| Crystal | Space group | Case | Method | Result |
|---|---|---|---|---|
| zinc-blende AlP | F-43m | - | MACE-MPA-0 (machine-learned potential) | V/N 20.7 Å3/atom |
| AlIn4N2Sb3 | Cm | substitutional Se on the Sb site (next to 4 In), 1 of 9 replaced | SevenNet-0 (machine-learned potential) | ΔE_sub -1.47 eV |